Within PBE+U, Eu2RuSi3 (P6/mmm) is found to have a net spin moment of 2.32 μB/atom. Within BLYP, TiHI (P63/mmc) is found to have a net spin moment of 0.67 μB/atom. Within PBE, Ti5V2Ag21 (P-3m1) is found to have a net spin moment of 0.25 μB/atom. Rb2MnF6 (Fm-3m) was studied in HSE06, where its net spin moment equals 0.33 μB/atom. Within mBJ, CdMnS2 (Cm) (-2.4% [010] uniaxial strain) is found to have a net spin moment of 0.00 μB/atom. FePt2Ni9 (P4/mmm) was studied in WC, where its net spin moment equals 0.78 μB/atom. Within r2SCAN, TlCoO2 (Pna21) is found to have a net spin moment of 0.00 μB/atom. Within PBEsol, Na2MnCoAs2 (P-4m2) (remark: doubtful) is found to have a net spin moment of 0.24 μB/atom. Within r2SCAN, K3Fe2F9 (P-62c) is found to have a net spin moment of 0.71 μB/atom. Within optB88-vdW, Bi2RuVO6 (P4/mmm) is found to have a net spin moment of 0.06 μB/atom. RbMn3F10 (Pmma) was studied in PBE+U, where its net spin moment equals 0.86 μB/atom. Within RPBE, TiPbCSn (P3m1) is found to have a net spin moment of 0.27 μB/atom.